Simulation summary

Within PBEsol ΔSCF on r2SCAN+rVV10 geometries, a C atom (bonded to 3 C) of intact adsorbed Pt(MeCp)Me3 on clean GaN(10-10) (θ = 1.01 nm⁻²) (remark: its lab check passed, but had no case like this; partly dissociated, with a bond stretched by over 18%; at best metastable, as a reacted form is lower) is found to have an E$_{B}$(C 1s) (adsorbate-free surface E$_{vac}$ = 0, calibrated to one experimental line) of 289.50 eV. A C atom (in C6H16O4V; bonded to H, O and 2 C; one of 2 alike) of the adsorbed product of the step O-VO(OiPr)2* + H2O → O-V(OH)2(OiPr)2* (earlier: VO(OiPr)3 binds at O-H and loses OiPr as iPrOH) on (101) surface of α-cristobalite SiO$_{2}$ with a single-silanol density of 4.9 nm⁻² (θ = 0.61 nm⁻²) was studied in r2SCAN ΔSCF on r2SCAN+rVV10 geometries (remark: its lab check passed, but had no case like this; the product may have lower forms), where its E$_{B}$(C 1s) (adsorbate-free surface E$_{vac}$ = 0, calibrated to one experimental line) equals 292.02 eV. Within r2SCAN ΔSCF on r2SCAN+rVV10 geometries, a C atom (in C4CrO4; bonded to O and Cr; one of 3 alike) of reacted Cr(CO)6 (split into C4CrO4 (on Ir), CO2 (with O from the slab, with no bond to the surface) and CO (on Ir)) on (111) surface of iridium with 25% of its fcc hollows occupied by oxygen in a 2×2 superstructure (θ = 0.98 nm⁻²) (remark: its lab check passed, but had no case like this; other products may be lower) is found to have a C 1s core-level binding energy (CLBE, Fermi-level reference, aligned to one measured peak) of 285.67 eV. A C atom (bonded to H and 2 C, and to 2 Mo of the surface; one of 3 alike) of intact adsorbed HfCp(NMe2)3 on bare Mo(110) (coverage 0.89 per nm²) was studied in RPBE ΔSCF on r2SCAN+rVV10 geometries (remark: its lab check passed, but had no case like this; partly dissociated, with a bond stretched by over 18%), where its C 1s core-level binding energy (CLBE, Fermi-level reference, aligned to one measured peak) equals 284.16 eV. Within PBEsol ΔSCF on r2SCAN+rVV10 geometries, a C atom (bonded to H and 2 C; one of 5 alike) of intact adsorbed SiPh(OMe)3 on amorphous Al2O3 with 7.2 OH per nm² (coverage 0.45 per nm²) (remark: its lab check passed, but had no case like this; one small patch, and a learned potential made the glass; the surface is metastable, as it has a lower form) is found to have an E$_{B}$(C 1s) (adsorbate-free surface E$_{vac}$ = 0, calibrated to one experimental line) of 290.25 eV. A C atom (in C9H15Pt; bonded to 3 H and Pt; 5.7 Å above the adsorbate-free surface's top heavy atom) of the adsorbed product of the step Pt(MeCp)Me3 → C9H15Pt* + H* (Pt(MeCp)Me3 dissociates at a C-H bond of the ring's methyl) on clean Pt(111) (θ = 0.94 nm⁻²) was studied in PBEsol ΔSCF on r2SCAN+rVV10 geometries (remark: its lab check passed, but had no case like this; the program warned about the relaxation's electronic state; the product may have lower forms; a charge-transfer final state, so the main line may lie higher), where its C 1s core-level binding energy (CLBE, Fermi-level reference, aligned to one measured peak) equals 283.86 eV. Within r2SCAN ΔSCF on r2SCAN+rVV10 geometries, a C atom (in C2H6In; bonded to 3 H and In; C-In 2.14 Å) of the adsorbed product of the step O-H* + InMe3 → O-InMe2* + CH4 on In$_{2}$O$_{3}$(111) (bixbyite, hydroxylated, bridging OH: 3.4 nm⁻²) (θ = 0.56 nm⁻²) (remark: its lab check passed, but had no case like this; the product may have lower forms) is found to have an E$_{B}$(C 1s) (adsorbate-free surface E$_{vac}$ = 0, calibrated to one experimental line) of 287.89 eV. Within r2SCAN ΔSCF on r2SCAN+rVV10 geometries, a C atom (bonded to 3 H and C; one of 4 alike) of intact adsorbed SiH2(NEt2)2 on distorted cubic TaN(100) without adsorbates (θ = 0.65 nm⁻²) (remark: its lab check passed, but had no case like this; the thin slab distorts; the surface is metastable, as it has a lower form; the slab is probably too thin, so it may be 0.4 eV off; the hole is probably overscreened in this small cell) is found to have a C 1s core-level binding energy (CLBE, Fermi-level reference, aligned to one measured peak) of 286.45 eV.